{"formula": "4H-SiC", "sg": "No. 186", "case": "B_i center, N↑ − N↓ equivalent to 1 μB at q = +2 and 0 μB at q = +1", "xc": "DD-r2SCAN", "remark": "other motions may carry the capture; such barriers missed their lab check, and real ones can be far lower", "Eb (Marcus), electron capture, q = +2 [eV]": 0.69}
{"formula": "free-standing HfO2 slab (parent phase: non-polar orthorhombic Pbcn, orientation: (111), cation layers: 5)", "case": "HF adsorbed on both surfaces at 1 per 48 Å² each, indexed to lattice parameters 4.9, 5.7 and 5.2 Å", "xc": "r2SCAN+rVV10", "remark": "not checked against measurements", "surface stress along the 7.15 Å cell edge (tensile positive) [N/m]": 1.36, "surface stress component perpendicular to the 7.15 Å axis (positive in tension) [N/m]": 1.45, "magnitude of the surface shear stress along the 7.15 Å cell edge [N/m]": 0.74}